crystal & symmetry & case & method & remark & base-10 logarithm of the diffusivity D (m²/s) at 100 °C & base-10 logarithm of the diffusivity D (m²/s) at 400 °C & base-10 logarithm of the diffusivity D (m²/s) at 800 °C & apparent activation energy of the diffusion coefficient at 400 °C [eV] & common logarithm of the diffusion frequency factor D₀ in m²/s at 400 °C \\
\hline
W & Pm-3n & I hopping between interstitial positions & RPBE + harmonic transition-state theory on rescaled r2SCAN geometries and vibrations & not checked against measurements; the small cell strains the interstitial, raising its energy; the small cell strains the saddle, raising its energy; most of the impurity would be trapped at vacancies, so a measured diffusivity would be lower & -16.9 & -12.5 & -10.5 & 0.73 & -7.0 \\